Calculated properties

Calculations on ZrIrPdAl (F-43m) with DFT (PBEsol) yield a DOS near EF (about ±0.2 eV) of 0.568 states/eV per atom and an average Fermi velocity of 4.530 10⁵ m/s. With DFT (r2SCAN), we obtain for the (100) surface of CaRhSb2 (P4/nmm) (8.6 Å film) (remark: doubtful) a DOS near EF (about ±0.2 eV) of 0.279 states/eV per atom. With hybrid DFT (HSE06), we obtain for CuAgHf2 (P4mm) a DOS near EF (about ±0.2 eV) of 0.452 states/eV per atom and an average Fermi velocity of 5.252 10⁵ m/s. Calculations on the AlCoIr2 (11-20) surface (P3m1) (4.1 Å thick film) with DFT (LDA) yield a DOS near EF (about ±0.2 eV) of 1.389 states/eV per atom, a DOS spin polarization near EF of -13.84 % and a max. atomic spin moment ms of 1.361 μB. With EV93, we obtain for the Al5Ni2Nb (100) surface (I4/mmm) (9.8 Å thick film) (remark: doubtful) a DOS near EF (about ±0.2 eV) of 0.349 states/eV per atom. Calculations on the Ni3Pt2Fe2 (001) surface (I4/mmm) (12.4 Å thick film) with BEEF-vdW yield a DOS near EF (about ±0.2 eV) of 1.189 states/eV per atom, a DOS spin polarization near EF of -67.96 % and a max. atomic spin moment ms of 2.948 μB. With HSE03, we obtain for the InMg5 (100) surface (Amm2) (4.8 Å thick film) (remark: doubtful) a DOS near EF (about ±0.2 eV) of 0.594 states/eV per atom. Calculations on the (110) surface of YScRhPt (P4mm) (4.7 Å film) with DFT (LDA) (remark: doubtful) yield a DOS near EF (about ±0.2 eV) of 0.693 states/eV per atom. With PBEsol+SOC, we obtain for Ni2DyGe2 (I4/mmm) a DOS near EF (about ±0.2 eV) of 1.798 states/eV per atom, a max. atomic spin moment ms of 4.569 μB and a magnitude of the largest atomic orbital magnetic moment of 2.677 μB. Calculations on a (100) film of MgHf2Ni2 (about 7 Å thick (on the ordered crystal's own axes)) with DFT (r2SCAN) yield a DOS near EF (about ±0.2 eV) of 0.749 states/eV per atom. With PBEsol+U, we obtain for the Eu (10-11) surface (P63/mmc) (11.6 Å thick film) a DOS near EF (about ±0.2 eV) of 1.490 states/eV per atom, a DOS spin polarization near EF of 25.37 % and a max. atomic spin moment ms of 6.892 μB. With DFT (LDA), we obtain for a sheet of Nb2CSSe (P3m1) (2 layers) a DOS near EF (about ±0.2 eV) of 0.238 states/eV per atom. With DFT (r2SCAN), we obtain for the BiPdCa (110) surface (F-43m) (9.5 Å thick film) a DOS near EF (about ±0.2 eV) of 0.624 states/eV per atom. With DFT (PBEsol), we obtain for the Sn2Se3 (0001) surface (R-3c) (13.0 Å thick film) a DOS near EF (about ±0.2 eV) of 0.320 states/eV per atom. With hybrid DFT (HSE06), we obtain for the OsHfAs (10-10) surface (P-62m) (22.5 Å thick film) (remark: doubtful: the cells may differ in a second way, such as a distortion that only some of them made, so their differences needn't come from the stated change) a DOS near EF (about ±0.2 eV) of 0.430 states/eV per atom. With DFT (r2SCAN), we obtain for the Mo5Ta2 (0001) surface (R-3m) (12.8 Å thick film) a DOS near EF (about ±0.2 eV) of 0.560 states/eV per atom. Calculations on the Zn2Ni6N (111) surface (Fm-3m) (16.6 Å thick film) with r2SCAN+rVV10 yield a DOS near EF (about ±0.2 eV) of 0.498 states/eV per atom. With DFT (r2SCAN), we obtain for the RuB2 (110) surface (Pmmn) (9.7 Å thick film) a DOS near EF (about ±0.2 eV) of 0.331 states/eV per atom. Calculations on the GaNiPdSc (110) surface (F-43m) (6.5 Å thick film) with DFT (r2SCAN) yield a DOS near EF (about ±0.2 eV) of 0.606 states/eV per atom. Calculations on the (11-20) surface of ZrNiCuAl (P-6m2) (8.3 Å film) with optPBE-vdW yield a DOS near EF (about ±0.2 eV) of 0.843 states/eV per atom. With DFT (r2SCAN), we obtain for CoRu3 (P63/mmc) a DOS near EF (about ±0.2 eV) of 0.896 states/eV per atom. Calculations on the CuP4 (010) surface (P21/c) (9.7 Å thick film) with DFT (LDA) (remark: doubtful) yield a DOS near EF (about ±0.2 eV) of 0.344 states/eV per atom. Calculations on the (110) surface of Zr2Al3 (P4/m) (9.4 Å film) with DFT (PBEsol) yield a DOS near EF (about ±0.2 eV) of 0.792 states/eV per atom. With WC, we obtain for the Au8Pd2Y (100) surface (C2/m) (21.6 Å thick film) a DOS near EF (about ±0.2 eV) of 0.389 states/eV per atom. With vdW-DF3-opt2, we obtain for the (110) surface of VMo (Pm-3m) (8.6 Å film) a DOS near EF (about ±0.2 eV) of 0.974 states/eV per atom. With r2SCAN+D3(BJ), we obtain for the AlAg2 (100) surface (C2/c) (14.2 Å thick film) a DOS near EF (about ±0.2 eV) of 0.283 states/eV per atom. Calculations on the PdPt5Ge2Si (010) surface (Amm2) (22.8 Å thick film) with r2SCAN+D3(BJ) yield a DOS near EF (about ±0.2 eV) of 0.239 states/eV per atom. Calculations on a (101)-cut slab of Ga4Ta2Sc (about 13 Å thick, orientation given in the ordered crystal's axes, with indium in place of the outermost gallium) with DFT (LDA) yield a DOS near EF (about ±0.2 eV) of 0.697 states/eV per atom. Calculations on the (10-10) surface of Zr2PdAl3 (P63/mmc) (9.2 Å film) with DFT (r2SCAN) yield a DOS near EF (about ±0.2 eV) of 0.899 states/eV per atom. With hybrid DFT (HSE06), we obtain for the AgPt3 (11-20) surface (R-3m) (8.3 Å thick film) a DOS near EF (about ±0.2 eV) of 0.610 states/eV per atom. With DFT (PBEsol), we obtain for the AmCl3 (0001) surface (P63/m) (8.2 Å thick film) (remark: doubtful) a DOS near EF (about ±0.2 eV) of 1.747 states/eV per atom and a DOS spin polarization near EF of 100 %. With DFT (r2SCAN), we obtain for the (110) surface of CoNiSi (Pnma) (5.9 Å film) a DOS near EF (about ±0.2 eV) of 0.483 states/eV per atom, a DOS spin polarization near EF of -30.54 % and a max. atomic spin moment ms of 1.628 μB.